Task: estimate the HSE06 result for Mn2P4O13 (space group P2_1/c, No. 14).
Answer: theoretical direct band gap 3.39 eV

Q: What does HSE06 give for BaPbCl4 (space group P4/mmm, No. 123)?
A: The theoretical direct band gap is 4.79 eV, the theoretical E_gap with SO coupling is 3.78 eV and the theoretical SOC-corrected minimum direct gap is 4.30 eV.